DFT results

He + Te system (two neutral atoms in free space), lowest electronic state obtained, classical binary collision, repulsive part of the potential only, energy in the centre-of-mass frame by scalar-relativistic LDA (remark: not checked against measurements) -> diffusion cross section at 100 eV 1.80 Å², diffusion cross section at 300 eV 0.912 Å², diffusion cross section at 1000 eV 0.368 Å², diffusion cross section at 3000 eV 0.137 Å²
clean alpha-Al2O3 (0001), ordered monolayer of the carboxylic acid C13H26O2 (R-COOH → RCOO* + H*, R = dodecyl, H* on a surface anion) by rev-vdW-DF2 (remark: this kind of calculation missed its lab check) -> molecular areal density of lowest energy per molecule (candidates 2.56, 3.41 and 5.11) 3.41 molecules/nm²